HSE run on AgAl5 (P-3m1), (10-10) surface, 7.4 Å film (remark: doubtful: it includes the strain energy of another functional's geometry) finished: surface formation energy = 0.9 J/m²
r²SCAN run on Sc4As2PSe (P2/m) finished: atomic volume = 20 Å3/atom
HSE run on Bi2O2Se (bismuth oxyselenide) (I4/mmm), Te on the Se site, with 12.5% tellurium finished: unit-cell parameter a = 3.888 Å, lattice constant c = 12.31 Å, avg. dopant–NN distance (20 neighbors) = 3.573 Å, change in cell volume per atom = 1.207 %
HSEsol run on IrRhCoAl3 (P4mm), (1 1 0) slab, 4.2 Å thick film finished: calculated bandgap = 0.0 eV
HSE run on AuInSn (C2/m) finished: calculated bandgap = 0.0 eV
PBEsol+DMFT run on TaMn2Si (Fm-3m), Zn on the Si site, 1 out of 8 finished: maximum long-time d-shell magnetic moment in the paramagnetic phase = 0.529 μ_B, largest instantaneous d-shell moment m_inst = 1.900 μ_B
GGA-PBEsol run on BaAuSbTe3 (P2_1/m), (0 1 0) slab, 11.1 Å thick film finished: electron affinity (EA) = 3.6 eV
TPSSh run on InGaZnO4 (indium gallium zinc oxide) (R3m), Fe on the In site, 1 out of 4 finished: calculated maximum gap around the Fermi energy = 2.292 eV, calculated highest occupied to lowest unoccupied eigenvalue gap = 2.292 eV, total magnetization of the cell = 5 μ_B, largest atomic spin magnetic moment = 4.155 μ_B [experiment: undoped InGaZnO4 (phase not stated): band gap 3.4 eV]
HSE run on ordered InAs0.2Sb0.8 (R-3m) finished: calculated bandgap = 0.0 eV
BEEF-vdW run on Sc5Fe (P-1) finished: atomic volume = 21 Å3/atom
PBEsol+SOC run on VPd5 (Cmmm), (0 1 0) slab, 5.7 Å thick film finished: work function φ = 4.7 eV
r²SCAN+SOC run on Y2Pt2Sn (P4/mbm) finished: ΔHf = -1.2 eV per atom